First-principles data

r2SCAN-L predicts that Mo2STeSe2 (Pm, #6) (remark: doubtful: it includes the strain energy of another functional's geometry) has an energy of mixing from Mo2STe3 and Mo2SSe3 in the Pm structure of -8.798 meV/atom.